According to optB88-vdW//rev-vdW-DF2, cyclo[CCCCH(O)CHCH]* → CCHCHCH(O)CC* on Mo(321) (remark: the same calculation in rev-vdW-DF2 missed its lab check; the barrier may be too low, as DFT didn't follow the whole path) has an activation energy (E_a) relative to the adsorbed reactant state of 0.70 eV. According to RPBE//rev-vdW-DF2, the elementary step Al(N(CH₃)₂)F* → F* + Al(N(CH₃)₂)* on the Al/Ir termination of IrAl(110) has an activation energy (E_a) relative to the adsorbed reactant state of 0.99 eV. At the RPBE//rev-vdW-DF2 level, SiI₃CH₃(ads) → SiI₂CH₃(ads) + I(ads) on Si-terminated NbSi₂(10-12) (remark: an adsorbed state has a lower form, perhaps behind a barrier; the reactant is unbound in this method, so this means little) shows an activation energy (E_a) relative to the adsorbed reactant state of 0.31 eV. At the optB88-vdW//rev-vdW-DF2 level, the reaction Ta(CH3C(CH2)(CH3)N)* → Ta* + CH3C(CH2)(CH3)N* on N-terminated ε-TaN(10-11) (remark: the same calculation in rev-vdW-DF2 missed its lab check) shows an activation energy (E_a) relative to the adsorbed reactant state of 1.14 eV. According to r²SCAN+rVV10//rev-vdW-DF2, the MoSi₂(10-11) surface reaction SiH₂Cl* → SiH₂* + Cl* (hexagonal crystal structure, Si-terminated slab) (remark: the same calculation in rev-vdW-DF2 missed its lab check; a pose with a barely broken bond is lower; the path may rise further; only an estimate, as no saddle converged) has an activation energy (E_a) relative to the adsorbed reactant state of 0.01 eV. At the rev-vdW-DF2 level, CHNH* → CH* + NH* on Si-terminated IrSi(011) (b < a < c) (remark: this method missed its lab check) shows an activation energy (E_a) relative to the adsorbed reactant state of 1.71 eV. At the RPBE//rev-vdW-DF2 level, HCN* → CN* + H* on Hf/N-terminated HfN(100) (remark: the program warned about an electronic state) shows an activation energy (E_a) relative to the adsorbed reactant state of 0.86 eV. At the optB88-vdW//rev-vdW-DF2 level, the reaction CH2NH2* → CH2* + NH2* on Al-terminated γ-TiAl(110) (remark: the same calculation in rev-vdW-DF2 missed its lab check) shows an activation energy (E_a) relative to the adsorbed reactant state of 0.82 eV. According to optB88-vdW//rev-vdW-DF2, cyclo[CCH(O)CHCHCHCH₂]* + * → cyclo[CCH(O)CHCHCHCH]* + H* over Rh(211) (remark: the same calculation in rev-vdW-DF2 missed its lab check) has an activation energy (E_a) relative to the adsorbed reactant state of 0.83 eV. At the RPBE//rev-vdW-DF2 level, Mo(NH)Cl* dissociation to MoNCl* and H* on the Mo/N termination of β-Mo₂N(001) shows an activation energy (E_a) relative to the adsorbed reactant state of 1.07 eV. At the rev-vdW-DF2 level, the reaction SiHI3* → SiHI2* + I* on Ru/Si-terminated CsCl-type RuSi(110) (remark: this method missed its lab check; it probably has a faster way to split; DFT didn't follow the whole path) shows an activation energy (E_a) relative to the adsorbed reactant state of 0.06 eV and an energy of the activated complex relative to the reactant in the gas phase of -1.08 eV. At the optB88-vdW//rev-vdW-DF2 level, CH₃NC(CH₃)NCH₂* → CH₃NC(CH₃)NCH* + H* on Al/Co-terminated CoAl(110) (remark: the same calculation in rev-vdW-DF2 missed its lab check) shows an activation energy (E_a) relative to the adsorbed reactant state of 0.28 eV and an energy of the activated complex relative to the reactant in the gas phase of -2.67 eV. At the rev-vdW-DF2 level, the dissociation of adsorbed CH₂NH₂ into adsorbed CHNH₂ and H on Si/Ti-terminated C54 TiSi₂(131) (a < b < c setting) (remark: this method missed its lab check) shows an activation energy (E_a) relative to the adsorbed reactant state of 0.85 eV. According to optB88-vdW//rev-vdW-DF2, SiCl₂CH₂CHCH₂ dissociation into CH₂CHCH₂ and SiCl₂ on the Si-terminated (011) surface of MnP-type RhSi (lattice axes b < a < c) (remark: the same calculation in rev-vdW-DF2 missed its lab check) has an activation energy (E_a) relative to the adsorbed reactant state of 0.26 eV. According to rev-vdW-DF2, the reaction Ti(C6H6)2* → Ti(cyclo[CCHCHCHCHCH])(C6H6)* + H* on Si-terminated TiSi(210) (axes b < c < a) (remark: this method missed its lab check) has an activation energy (E_a) relative to the adsorbed reactant state of 0.26 eV and an energy of the activated complex relative to the reactant in the gas phase of -0.77 eV. At the rev-vdW-DF2 level, the elementary step Al(N(CH₃)₂)F* → F* + Al(N(CH₃)₂)* on the Al/Rh termination of RhAl(110) (remark: this method missed its lab check) shows an activation energy (E_a) relative to the adsorbed reactant state of 1.12 eV. According to RPBE//rev-vdW-DF2, the surface reaction Ni(CH₃NC(CH₃)NCH₂)(ads) → Ni(ads) + CH₃NC(CH₃)NCH₂(ads) on NiAl(110), Al/Ni-terminated has an activation energy (E_a) relative to the adsorbed reactant state of 0.87 eV. According to r²SCAN+rVV10//rev-vdW-DF2, the loss of one H atom from adsorbed CHCHCHCHC to the Co(0001) surface, leaving CCHCHCHC* and H* (remark: the same calculation in rev-vdW-DF2 missed its lab check) has an activation energy (E_a) relative to the adsorbed reactant state of 0.42 eV. At the r²SCAN+rVV10//rev-vdW-DF2 level, the reaction RuO(PhEt)* → Ru(PhEt)* + O* on Ru(10-15) (PhEt: ethylbenzene) (remark: the same calculation in rev-vdW-DF2 missed its lab check; the barrier may be too low, as DFT didn't follow the whole path) shows an activation energy (E_a) relative to the adsorbed reactant state of 0.15 eV. According to r²SCAN+rVV10//rev-vdW-DF2, SiI₃OC(CH₃)(CHC(CH₃)(O))(a) fragmentation to acac(a) + SiI₃(a) on (011)-oriented PtSi with a terminating layer of Si (axes chosen so that b < a < c) (acac: acetylacetonate) (remark: the same calculation in rev-vdW-DF2 missed its lab check; a lower, chelated state may have been missed; only an estimate, as no saddle converged) has an activation energy (E_a) relative to the adsorbed reactant state of 1.27 eV. At the optB88-vdW//rev-vdW-DF2 level, the elementary step SiH₃N(C(CH₃)(NCH₃))(CH₃)* → SiH₃* + Me-amd* on the (111) surface of copper (Me-amd: N,N'-dimethylacetamidinate) (remark: the same calculation in rev-vdW-DF2 missed its lab check; it probably has a faster way to split) shows an activation energy (E_a) relative to the adsorbed reactant state of 0.44 eV and an energy of the activated complex relative to the reactant in the gas phase of -0.40 eV. At the rev-vdW-DF2 level, Ta(CH₃O)₃* → Ta(CH₃O)₂* + CH₃O* on Si-terminated TaSi₂(10-12) (remark: this method missed its lab check; the surface itself rearranges; only an estimate, as no saddle converged) shows an activation energy (E_a) relative to the adsorbed reactant state of 0.63 eV. At the rev-vdW-DF2 level, the reaction Al(dmap)(CH3)* → Al(dmap)* + CH3* on Ni(111) (dmap: 1-dimethylamino-2-propoxide) (remark: this method missed its lab check) shows an activation energy (E_a) relative to the adsorbed reactant state of 0.35 eV. According to RPBE//rev-vdW-DF2, Al(C₂H₅)₃I* → Al(C₂H₅)₃* + I* on Al/Sc-terminated Al₃Sc(111) has an activation energy (E_a) relative to the adsorbed reactant state of 0.19 eV.